Calculated properties

| Crystal | Symmetry | Case | Theory | Remark | Result |
|---|---|---|---|---|---|
| GeSi7 | P-43m | P substituting for Si (next to 1 Ge and 3 Si), 1 in 28 | DFT-PBEsol | - | substitution energy 0.19 eV |
| CaZrPt6B | P4mm | neutral B vacancy, 36-atom cell, from the pure elements | PET-MAD-S 1.6 (machine-learned potential) | - | formation energy 1.26 eV |
| Ge3N8Si3 | #146 | aluminum substituting for germanium, substituted fraction x = 1/6 | MACE-MPA-0+D3(BJ) (machine-learned potential) | - | substitution energy -1.87 eV |
| NaHFCl | R3m | (11-20) surface, 10.2 Å film | DFT (r2SCAN) | - | ionization potential 7.22 eV |
| C2Si3 | #166 | boron substituting for carbon (site 2 of 2), substituted fraction x = 1/16 | DFT-PBE | - | lattice constant a 3.198 Å; lattice constant c 41.02 Å; mean distance from the doped site to its 4 nearest neighbours 1.954 Å; change in volume per atom 1.584 % |
| Heusler Co2MnSb(110) | #225 | 4.2 Å thick | MACE-MPA-0 (machine-learned potential) | - | surface energy 1.22 J/m2 |
| rutile CrO2 | P42/mnm | (100) surface, 6.6 Å film | DFT (LDA) | doubtful: it includes the strain energy of another functional's geometry | surface energy 1.54 J/m2 |
| N3TaW2 | #159 | - | DFT-PBE | - | lattice constant a 5.030 Å; lattice constant c 5.782 Å |
| rock salt cadmium oxide | - | - | DFT-PBEsol | doubtful | density of states within about 0.2 eV of the Fermi level 0.052 states/eV per atom |
| dicalcium nitride (Ca2N) | #166 | (11-20)-oriented surface, 8.9 Å thick | r2SCAN+D3(BJ) | doubtful: it includes the strain energy of another functional's geometry | surface energy 1.05 J/m2 |
| Mo2STe3 | P3m1 | neutral Mo vacancy (next to 3 S and 3 Te), 24-atom cell | DFT-PBE | doubtful | net spin moment of the cell 0.366 μB; largest spin moment on one atom 0.066 μB |
| KLaMg2O4 | #123 | - | DFT-PBEsol | - | volume 14.5 Å³/atom |
| HfNi2Si2 | #139 | - | DFT-PBE | - | density of states within about 0.2 eV of the Fermi level 0.519 states/eV per atom |
| hafnium digermanide (HfGe2) | #63 | (001)-oriented surface, 5.6 Å thick | DFT-PBE | - | surface energy 1.33 J/m2 |
| LaRu2As2 | I4/mmm | neutral La vacancy, 25-atom cell, from the pure elements | PET-OMat-S (machine-learned potential) | - | formation energy 3.13 eV |
| ScInAlN3 | P3m1 | (11-20) surface, 6.2 Å film | PET-MAD-S 1.6 (machine-learned potential) | - | surface energy 2.17 J/m2 |